First-principles data

Calculations on an O atom (bonded to 3 Ga; 3.03 Å from the defect) at an O vacancy (charge +2; the missing O was bonded to 3 Ga; nearest metals Ga at 2.3 Å, Ga at 2.4 Å, Ga at 2.7 Å, Ga at 3.0 Å and Ga at 3.3 Å) in Ga2O3 in the amorphous phase with HSE06 on r2SCAN geometries (remark: such values missed their lab check; a learned potential made the glass) yield a quadrupole coupling C_Q of ¹⁷O of 4.29 MHz.

Calculations on an O atom (bonded to 4 Zn; 3.80 Å from the defect) at interstitial H (charge -1; as H on metal; nearest metals Zn at 1.7 Å, Zn at 1.7 Å, Ga at 2.6 Å, Zn at 2.7 Å and Ga at 3.0 Å) in a-In–Ga–Zn–O with cation ratio In:Ga:Zn = 1:3:6 with LAK on r2SCAN geometries (remark: such values missed their lab check; a learned potential made the glass; usually not the lowest form at this charge) yield a quadrupole coupling C_Q of ¹⁷O of 2.93 MHz.

With r2SCAN, we obtain for an O atom (bonded to 3 In; to 3 In and 1 Zn without the defect; 2.72 Å from the defect) at an O vacancy holding one H (charge -1; as H on metal; the missing O was bonded to 1 In, 2 Ga and 1 Zn; nearest metals Ga at 1.9 Å, Ga at 2.2 Å, In at 2.3 Å, Ga at 2.9 Å and Zn at 3.0 Å) in amorphous InGaZnO4 of low density (4.75 g/cm³) (remark: such values missed their lab check; a learned potential made the glass; metals trap two of the electrons, and in HSE06 such forms are almost never as stable as charge +1) a quadrupole coupling C_Q of ¹⁷O of -2.73 MHz and a field-gradient asymmetry η of 0.67.

With HSE06 on r2SCAN geometries, we obtain for an O atom (bonded to 4 In at 2.11 to 2.35 Å) in In2O3 in the amorphous phase (sample 4, generated by quenching, no defect introduced) (remark: such values missed their lab check; a learned potential made the glass) a quadrupole coupling C_Q of ¹⁷O of 3.31 MHz.

Calculations on an O atom (bonded to 2 In, 1 Ga and 1 Zn at 1.87 to 2.19 Å) in a-In–Ga–Zn–O with cation ratio In:Ga:Zn = 4:2:3 (sample 5, generated by quenching, no defect introduced) with r2SCAN (remark: such values missed their lab check; a learned potential made the glass) yield a quadrupole coupling C_Q of ¹⁷O of -3.09 MHz and a field-gradient asymmetry η of 0.37.

With r2SCAN, we obtain for an O atom (bonded to 2 In, 1 Ga and 1 Zn; 2.11 Å from the defect) at interstitial H (charge -1; as a hydroxyl; nearest metals Ga at 2.3 Å, In at 2.4 Å, Zn at 2.7 Å, In at 2.7 Å and Zn at 2.8 Å) in a-In–Ga–Zn–O with cation ratio In:Ga:Zn = 2:1:2 (remark: such values missed their lab check; a learned potential made the glass; it may ionize in a larger cell; metals trap two of the electrons, and in HSE06 such forms are almost never as stable as charge +1) a quadrupole coupling C_Q of ¹⁷O of -3.18 MHz and a field-gradient asymmetry η of 0.84.

With r2SCAN, we obtain for an O atom (bonded to 2 In and 1 Ga; 2.82 Å from the defect) at an O vacancy (charge 0; the missing O was bonded to 3 Ga; nearest metals Ga at 1.5 Å, Ga at 1.7 Å, Ga at 2.5 Å, In at 3.0 Å and Ga at 3.3 Å) in a-In-Ga-O (cation ratio In:Ga = 1:1) (remark: such values missed their lab check; a learned potential made the glass; the sign means little, as η is near 1) a quadrupole coupling C_Q of ¹⁷O of -4.66 MHz and a field-gradient asymmetry η of 0.97.

Calculations on an O atom (bonded to 1 In, 1 Ga and 1 Zn; 3.45 Å from the defect) at interstitial H (charge +1; as a hydroxyl; nearest metals Ga at 2.4 Å, Zn at 2.5 Å, Zn at 2.6 Å, Zn at 2.8 Å and Ga at 2.9 Å) in a-In–Ga–Zn–O with cation ratio In:Ga:Zn = 1:1:2 with LAK on r2SCAN geometries (remark: such values missed their lab check; a learned potential made the glass) yield a quadrupole coupling C_Q of ¹⁷O of 4.12 MHz.

Calculations on an O atom (bonded to 3 In and 1 Zn; 2.93 Å from the defect) at an O vacancy holding one H (charge +1; as H on metal; the missing O was bonded to 2 In and 1 Zn; nearest metals In at 2.0 Å, Zn at 2.1 Å, In at 2.2 Å, In at 3.1 Å and Zn at 3.7 Å) in amorphous In-Zn oxide (In:Zn = 1:1) with LAK on r2SCAN geometries (remark: such values missed their lab check; a learned potential made the glass) yield a quadrupole coupling C_Q of ¹⁷O of 1.57 MHz.

Calculations on an O atom (bonded to 2 In and 2 Zn; 2.90 Å from the defect) at an O vacancy holding one H (charge -1; as H on metal; the missing O was bonded to 4 Zn; nearest metals Zn at 1.8 Å, Zn at 1.9 Å, Zn at 2.4 Å, Zn at 2.6 Å and Zn at 3.2 Å) in a-In-Zn-O (cation ratio In:Zn = 1:5) with r2SCAN (remark: such values missed their lab check; a learned potential made the glass; it may ionize in a larger cell; metals trap two of the electrons, and in HSE06 such forms are almost never as stable as charge +1; the sign means little, as η is near 1) yield a quadrupole coupling C_Q of ¹⁷O of 2.34 MHz and a field-gradient asymmetry η of 0.96.

With HSE06 on r2SCAN geometries, we obtain for an O atom (bonded to 2 Ga and 1 Zn; to 1 In and 2 Ga without the defect; 2.98 Å from the defect) at an O vacancy holding one H (charge -1; as H on metal; the missing O was bonded to 1 In, 1 Ga and 2 Zn; nearest metals Zn at 1.9 Å, Ga at 1.9 Å, Zn at 2.4 Å, In at 3.2 Å and Ga at 3.4 Å) in a-In–Ga–Zn–O with cation ratio In:Ga:Zn = 3:1:2 (remark: such values missed their lab check; a learned potential made the glass; it may ionize in a larger cell; metals trap two of the electrons, and in HSE06 such forms are almost never as stable as charge +1) a quadrupole coupling C_Q of ¹⁷O of 5.41 MHz.

Calculations on an O atom (bonded to 3 In and 1 Zn at 2.10 to 2.40 Å) in amorphous In-Ga-Zn oxide (In:Ga:Zn = 3:1:1) (defect-free, quenched sample 4) with HSE06 on r2SCAN geometries (remark: such values missed their lab check; a learned potential made the glass) yield a quadrupole coupling C_Q of ¹⁷O of 3.61 MHz.

With LAK on r2SCAN geometries, we obtain for an O atom (bonded to 3 In; 3.00 Å from the defect) at an O vacancy (charge +2; the missing O was bonded to 2 In, 1 Ga and 1 Zn; nearest metals In at 2.1 Å, Zn at 2.4 Å, Ga at 2.4 Å, In at 2.7 Å and In at 3.5 Å) in a-In–Ga–Zn–O with cation ratio In:Ga:Zn = 2:1:1 (remark: such values missed their lab check; a learned potential made the glass; the structure isn't a minimum in HSE06) a quadrupole coupling C_Q of ¹⁷O of 4.21 MHz.

With r2SCAN with semicore states, we obtain for an O atom (bonded to 2 In and 2 Zn at 1.94 to 2.21 Å) in a-In-Zn-O (cation ratio In:Zn = 1:3) (sample 4, generated by quenching, no defect introduced) (remark: such values missed their lab check; a learned potential made the glass) a quadrupole coupling C_Q of ¹⁷O of -0.95 MHz.

Calculations on an O atom (bonded to 2 Ga and 1 Zn; 3.41 Å from the defect) at an O vacancy holding one H (charge +1; as H on metal; the missing O was bonded to 2 Ga and 2 Zn; nearest metals Zn at 1.6 Å, Zn at 1.9 Å, Ga at 3.1 Å, Zn at 3.1 Å and Ga at 3.2 Å) in amorphous Ga-Zn oxide (Ga:Zn = 1:1) with r2SCAN (remark: such values missed their lab check; a learned potential made the glass; includes a lasting rearrangement of the glass) yield a quadrupole coupling C_Q of ¹⁷O of 5.14 MHz and a field-gradient asymmetry η of 0.38.

Calculations on an O atom (bonded to 3 In and 1 Ga at 2.18 to 2.21 Å) in amorphous In-Ga-Zn oxide (In:Ga:Zn = 4:1:1) (defect-free, quenched sample 1) with r2SCAN with semicore states (remark: such values missed their lab check; a learned potential made the glass) yield a quadrupole coupling C_Q of ¹⁷O of 3.02 MHz.

Calculations on an O atom (bonded to 2 In and 1 Ga; 3.63 Å from the defect) at interstitial H (charge +1; as a hydroxyl; nearest metals In at 2.5 Å, In at 2.7 Å, In at 2.7 Å, In at 2.9 Å and In at 3.0 Å) in a-In-Ga-O (cation ratio In:Ga = 3:1) with r2SCAN (remark: such values missed their lab check; a learned potential made the glass; includes a lasting rearrangement of the glass) yield a quadrupole coupling C_Q of ¹⁷O of 5.35 MHz and a field-gradient asymmetry η of 0.06.

Calculations on an O atom (bonded to 2 Ga and 2 Zn; 3.24 Å from the defect) at an O vacancy (charge +2; the missing O was bonded to 1 In, 1 Ga and 2 Zn; nearest metals Ga at 2.0 Å, Zn at 2.1 Å, Zn at 2.6 Å, In at 2.7 Å and Zn at 3.2 Å) in a-In–Ga–Zn–O with cation ratio In:Ga:Zn = 1:1:4 with HSE06 on r2SCAN geometries (remark: such values missed their lab check; a learned potential made the glass; includes a lasting rearrangement of the glass) yield a quadrupole coupling C_Q of ¹⁷O of 3.01 MHz.

With HSE06 on r2SCAN geometries, we obtain for an O atom (bonded to 1 In, 2 Ga and 1 Zn; 3.17 Å from the defect) at an O vacancy holding one H (charge +1; as H on metal; the missing O was bonded to 3 Ga; nearest metals Ga at 1.9 Å, Ga at 2.3 Å, Ga at 2.3 Å, Zn at 2.5 Å and Ga at 3.4 Å) in a-In–Ga–Zn–O with cation ratio In:Ga:Zn = 1:2:1 (remark: such values missed their lab check; a learned potential made the glass) a quadrupole coupling C_Q of ¹⁷O of 1.77 MHz.

Calculations on an O atom (bonded to 1 Ga and 3 Zn; 3.11 Å from the defect) at an O vacancy holding one H (charge +1; as H on metal; the missing O was bonded to 4 Zn; nearest metals Zn at 1.7 Å, Zn at 2.1 Å, Zn at 2.7 Å, Zn at 2.7 Å and Ga at 3.2 Å) in amorphous Ga-Zn oxide (Ga:Zn = 1:5) with LAK on r2SCAN geometries (remark: such values missed their lab check; a learned potential made the glass; the sign means little, as η is near 1) yield a quadrupole coupling C_Q of ¹⁷O of -1.99 MHz.

Calculations on an O atom (bonded to 1 In and 2 Ga at 1.85 to 2.16 Å) in a-In–Ga–Zn–O with cation ratio In:Ga:Zn = 3:2:1 (sample 2, generated by quenching, no defect introduced) with r2SCAN (remark: such values missed their lab check; a learned potential made the glass) yield a quadrupole coupling C_Q of ¹⁷O of -4.66 MHz and a field-gradient asymmetry η of 0.52.

With r2SCAN, we obtain for an O atom (bonded to 1 In and 2 Ga; 2.73 Å from the defect) at an O vacancy holding two H (charge 0; as two H on metals; the missing O was bonded to 1 In and 2 Ga; nearest metals Ga at 2.1 Å, Ga at 2.4 Å, In at 2.5 Å, Ga at 2.9 Å and Ga at 3.3 Å) in a-In–Ga–Zn–O with cation ratio In:Ga:Zn = 1:4:1 (remark: such values missed their lab check; a learned potential made the glass) a quadrupole coupling C_Q of ¹⁷O of 4.62 MHz and a field-gradient asymmetry η of 0.64.

Calculations on an O atom (of a hydroxyl; neighbours Zn at 1.98 Å (which has 4 O), Zn at 2.15 Å (5 O), In at 2.30 Å (5 O); H at 0.968 Å; 0.97 Å from the defect) at interstitial H (charge -1; as a hydroxyl; nearest metals Zn at 2.3 Å, Zn at 2.5 Å, In at 2.7 Å, In at 2.9 Å and In at 2.9 Å) in a-In-Zn-O (cation ratio In:Zn = 2:1) with LAK on r2SCAN geometries (remark: such values missed their lab check; a learned potential made the glass; it may ionize in a larger cell; metals trap two of the electrons, and in HSE06 such forms are almost never as stable as charge +1; includes a lasting rearrangement of the glass) yield a quadrupole coupling C_Q of ¹⁷O of -6.79 MHz and a field-gradient asymmetry η of 0.28.

With HSE06 on r2SCAN geometries, we obtain for an O atom (bonded to 3 Ga and 1 Zn; 2.74 Å from the defect) at interstitial H (charge +1; as a hydroxyl; nearest metals Zn at 2.2 Å, Zn at 2.4 Å, Zn at 2.5 Å, Ga at 2.7 Å and Zn at 2.9 Å) in a-Ga-Zn-O (cation ratio Ga:Zn = 2:1) (remark: such values missed their lab check; a learned potential made the glass) a quadrupole coupling C_Q of ¹⁷O of -1.99 MHz.

Calculations on an O atom (bonded to 1 In, 1 Ga and 1 Zn; 2.90 Å from the defect) at an O vacancy holding one H (charge -1; as H on metal; the missing O was bonded to 2 In, 1 Ga and 1 Zn; nearest metals Ga at 1.8 Å, In at 1.9 Å, Zn at 2.6 Å, In at 3.0 Å and Ga at 3.6 Å) in a-In–Ga–Zn–O with cation ratio In:Ga:Zn = 1:3:2 with r2SCAN (remark: such values missed their lab check; a learned potential made the glass; it may ionize in a larger cell; metals trap two of the electrons, and in HSE06 such forms are almost never as stable as charge +1) yield a quadrupole coupling C_Q of ¹⁷O of 5.23 MHz and a field-gradient asymmetry η of 0.43.

With LAK on r2SCAN geometries, we obtain for an O atom (bonded to 4 In at 2.12 to 2.56 Å) in a-In–Ga–Zn–O with cation ratio In:Ga:Zn = 10:1:1 (sample 3, generated by quenching, no defect introduced) (remark: such values missed their lab check; a learned potential made the glass; the sign means little, as η is near 1) a quadrupole coupling C_Q of ¹⁷O of -3.25 MHz.